compound & space group & theory & density of states within about 0.4 eV of the Fermi level [states/eV per atom] & spin polarisation near the Fermi level [%] & largest spin moment on one atom [μB] \\
\hline
Ru$_{2}$AlO$_{4}$ & No. 227 & r2SCAN & 0.411 & -67.63 & 0.467 \\